Calculated properties

When the reaction O-Hf(NEt2)3* → O-HfH(NEt2)2* + EtN=CHMe (β-hydride elimination; following O-H* + Hf(NEt2)4 → O-Hf(NEt2)3* + HNEt2; the grafted Hf is bonded to one O and one OH of the surface) on α-cristobalite SiO₂(101) with 4.9 Q3 silanols (single Si-OH) per nm² (1.63 nm² cell) is calculated with rev-vdW-DF2//r2SCAN+rVV10 (remark: not checked against measurements), the energy of reaction to the separated products, best of the sites examined is 1.94 eV.